First-principles data

MACE-MPA-0+D3(BJ) (machine-learned potential) run on dehydroxylated pyrophyllite (Al2Si4O11) (P-1) finished: E_f = -3.0 eV/atom
HISS run on Hf4Zr (I4/m, #87) (remark: without LO-TO splitting) finished: top zone-centre optical mode = 160 1/cm
DFT-r2SCAN run on molybdenum diphosphide (C2/m, #12) finished: volume per atom = 15 Å³/atom
DFT-PBEsol run on CoPd5 (Cmmm, #65) (remark: without LO-TO splitting) finished: top zone-centre optical mode = 234 1/cm